DFT results

| crystal | method | remark | result |
|---|---|---|---|
| InAs/InGaSb (In content 12.5%) heterostructure on a (001) InAs substrate | HSE06 with spin–orbit coupling | - | Ec(In₀.₁₂₅Ga₀.₈₇₅Sb) - Ec(InAs) 0.823 eV; Ev(InAs) - Ev(In₀.₁₂₅Ga₀.₈₇₅Sb) -0.655 eV; theoretical band gap of InAs 0.300 eV; theoretical band gap of In₀.₁₂₅Ga₀.₈₇₅Sb 0.468 eV |
| β-AlIn₀.₂₅Ga₀.₇₅O₃/β-Al₁.₂₅In₀.₅Ga₀.₂₅O₃ heterostructure on a (001) β-Al₁.₂₅In₀.₅Ga₀.₂₅O₃ substrate | a dielectric-dependent hybrid with spin–orbit coupling | - | Ec(β-Al₁.₂₅In₀.₅Ga₀.₂₅O₃) - Ec(β-AlIn₀.₂₅Ga₀.₇₅O₃) -0.100 eV; theoretical band gap of β-AlIn₀.₂₅Ga₀.₇₅O₃ 5.645 eV; theoretical band gap of β-Al₁.₂₅In₀.₅Ga₀.₂₅O₃ 5.581 eV |
| ZnSe/GaAs0.8125Sb0.1875 on GaAs(110) | HSE06 with spin–orbit coupling | this method failed a lab check: barrier for electrons | Ec(GaAs₀.₈₁₂₅Sb₀.₁₈₇₅) - Ec(ZnSe) -0.020 eV |
| InAs/InAsP (P content 93.75%) heterostructure on a (001) InAs substrate | HSE06 with spin–orbit coupling | - | Ec(InAs₀.₀₆₂₅P₀.₉₃₇₅) - Ec(InAs) 0.441 eV; Ev(InAs) - Ev(InAs₀.₀₆₂₅P₀.₉₃₇₅) 0.207 eV; theoretical band gap of InAs 0.300 eV; theoretical band gap of InAs₀.₀₆₂₅P₀.₉₃₇₅ 0.947 eV |
| Al0.4375Ga0.5625Sb/In0.1875Al0.1875Ga0.625As0.125Sb0.875 on InP0.625Sb0.375(001) | HSE06 with spin–orbit coupling | - | Ec(In₀.₁₈₇₅Al₀.₁₈₇₅Ga₀.₆₂₅As₀.₁₂₅Sb₀.₈₇₅) - Ec(Al₀.₄₃₇₅Ga₀.₅₆₂₅Sb) -0.384 eV; Ev(Al₀.₄₃₇₅Ga₀.₅₆₂₅Sb) - Ev(In₀.₁₈₇₅Al₀.₁₈₇₅Ga₀.₆₂₅As₀.₁₂₅Sb₀.₈₇₅) -0.087 eV; theoretical band gap of Al₀.₄₃₇₅Ga₀.₅₆₂₅Sb 1.124 eV; theoretical band gap of In₀.₁₈₇₅Al₀.₁₈₇₅Ga₀.₆₂₅As₀.₁₂₅Sb₀.₈₇₅ 0.652 eV |
| In₀.₄₃₇₅Ga₀.₅₆₂₅As₀.₆₈₇₅P₀.₃₁₂₅/In₀.₄₃₇₅Ga₀.₅₆₂₅As₀.₈₁₂₅P₀.₁₈₇₅ heterostructure on a (001) InAs₀.₀₆₂₅P₀.₉₃₇₅ substrate | HSE06 with spin–orbit coupling | - | Ec(In₀.₄₃₇₅Ga₀.₅₆₂₅As₀.₈₁₂₅P₀.₁₈₇₅) - Ec(In₀.₄₃₇₅Ga₀.₅₆₂₅As₀.₆₈₇₅P₀.₃₁₂₅) -0.084 eV; Ev(In₀.₄₃₇₅Ga₀.₅₆₂₅As₀.₆₈₇₅P₀.₃₁₂₅) - Ev(In₀.₄₃₇₅Ga₀.₅₆₂₅As₀.₈₁₂₅P₀.₁₈₇₅) -0.016 eV; theoretical band gap of In₀.₄₃₇₅Ga₀.₅₆₂₅As₀.₆₈₇₅P₀.₃₁₂₅ 0.828 eV; theoretical band gap of In₀.₄₃₇₅Ga₀.₅₆₂₅As₀.₈₁₂₅P₀.₁₈₇₅ 0.728 eV |
| In₀.₇₅Al₀.₁₈₇₅Ga₀.₀₆₂₅As/InAsP (P content 87.5%) heterostructure on a (001) InAs₀.₁₂₅P₀.₈₇₅ substrate | HSE06 with spin–orbit coupling | - | Ec(InAs₀.₁₂₅P₀.₈₇₅) - Ec(In₀.₇₅Al₀.₁₈₇₅Ga₀.₀₆₂₅As) 0.152 eV; Ev(In₀.₇₅Al₀.₁₈₇₅Ga₀.₀₆₂₅As) - Ev(InAs₀.₁₂₅P₀.₈₇₅) 0.317 eV; theoretical band gap of In₀.₇₅Al₀.₁₈₇₅Ga₀.₀₆₂₅As 0.757 eV; theoretical band gap of InAs₀.₁₂₅P₀.₈₇₅ 1.227 eV |
| Ba₀.₅Pb₀.₅Hf₀.₂₅Ti₀.₇₅O₃/KTaO₃ heterostructure on a (001) CaZrO₃ substrate | a dielectric-dependent hybrid with spin–orbit coupling | this method failed a lab check: barrier for electrons | Ec(KTaO₃) - Ec(Ba₀.₅Pb₀.₅Hf₀.₂₅Ti₀.₇₅O₃) 0.239 eV |
| Sr₀.₅Pb₀.₅ZrO₃/SrHfO₃ heterostructure on a (001) LaScO₃ substrate | a dielectric-dependent hybrid with spin–orbit coupling | this method failed a lab check: barrier for electrons | Ec(SrHfO₃) - Ec(Sr₀.₅Pb₀.₅ZrO₃) 0.903 eV |
| Al₀.₁₂₅Ga₀.₈₇₅As₀.₆₂₅P₀.₃₇₅/GaAs heterostructure on a (001) GaAs substrate | HSE06 with spin–orbit coupling | - | Ec(GaAs) - Ec(Al₀.₁₂₅Ga₀.₈₇₅As₀.₆₂₅P₀.₃₇₅) -0.254 eV; Ev(Al₀.₁₂₅Ga₀.₈₇₅As₀.₆₂₅P₀.₃₇₅) - Ev(GaAs) -0.176 eV; theoretical band gap of Al₀.₁₂₅Ga₀.₈₇₅As₀.₆₂₅P₀.₃₇₅ 1.734 eV; theoretical band gap of GaAs 1.304 eV |
| Si₀.₄₃₇₅Ge₀.₅Sn₀.₀₆₂₅/SiGe (Ge content 84.375%) heterostructure on a (001) Si₀.₂₅Ge₀.₇₅ substrate | HSE06 with spin–orbit coupling | - | Ec(Si₀.₁₅₆₂₅Ge₀.₈₄₃₇₅) - Ec(Si₀.₄₃₇₅Ge₀.₅Sn₀.₀₆₂₅) 0.162 eV; Ev(Si₀.₄₃₇₅Ge₀.₅Sn₀.₀₆₂₅) - Ev(Si₀.₁₅₆₂₅Ge₀.₈₄₃₇₅) -0.139 eV; theoretical band gap of Si₀.₄₃₇₅Ge₀.₅Sn₀.₀₆₂₅ 0.875 eV; theoretical band gap of Si₀.₁₅₆₂₅Ge₀.₈₄₃₇₅ 0.899 eV |
| AlAsP (P content 25%)/Al₀.₁₈₇₅Ga₀.₈₁₂₅As₀.₆₈₇₅P₀.₃₁₂₅ heterostructure on a (001) GaAs substrate | HSE06 with spin–orbit coupling | - | Ec(Al₀.₁₈₇₅Ga₀.₈₁₂₅As₀.₆₈₇₅P₀.₃₁₂₅) - Ec(AlAs₀.₇₅P₀.₂₅) 0.309 eV; Ev(AlAs₀.₇₅P₀.₂₅) - Ev(Al₀.₁₈₇₅Ga₀.₈₁₂₅As₀.₆₈₇₅P₀.₃₁₂₅) -0.474 eV; theoretical band gap of AlAs₀.₇₅P₀.₂₅ 1.941 eV; theoretical band gap of Al₀.₁₈₇₅Ga₀.₈₁₂₅As₀.₆₈₇₅P₀.₃₁₂₅ 1.776 eV |
| SrZrO₃/BiSc₀.₂₅Y₀.₇₅O₃ heterostructure on a (001) Ca₀.₅Pb₀.₅ZrO₃ substrate | a dielectric-dependent hybrid with spin–orbit coupling | this method failed a lab check: barrier for electrons | Ec(BiSc₀.₂₅Y₀.₇₅O₃) - Ec(SrZrO₃) -0.916 eV |
| AlP/GaAs0.0625P0.9375 on AlP(001) | HSE06 with spin–orbit coupling | - | Ec(GaAs₀.₀₆₂₅P₀.₉₃₇₅) - Ec(AlP) 0.565 eV; Ev(AlP) - Ev(GaAs₀.₀₆₂₅P₀.₉₃₇₅) -0.666 eV; theoretical band gap of AlP 2.250 eV; theoretical band gap of GaAs₀.₀₆₂₅P₀.₉₃₇₅ 2.148 eV |
| GaAs/AlGaAs (Al content 62.5%) heterostructure on a (001) GaAs substrate | HSE06 with spin–orbit coupling | - | Ec(Al₀.₆₂₅Ga₀.₃₇₅As) - Ec(GaAs) 0.290 eV; Ev(GaAs) - Ev(Al₀.₆₂₅Ga₀.₃₇₅As) 0.361 eV; theoretical band gap of GaAs 1.304 eV; theoretical band gap of Al₀.₆₂₅Ga₀.₃₇₅As 1.955 eV |
| GaSb/In0.375Al0.625As0.5Sb0.5 on InAs(001) | HSE06 with spin–orbit coupling | - | Ec(In₀.₃₇₅Al₀.₆₂₅As₀.₅Sb₀.₅) - Ec(GaSb) 0.104 eV; Ev(GaSb) - Ev(In₀.₃₇₅Al₀.₆₂₅As₀.₅Sb₀.₅) 0.512 eV; theoretical band gap of GaSb 0.610 eV; theoretical band gap of In₀.₃₇₅Al₀.₆₂₅As₀.₅Sb₀.₅ 1.226 eV |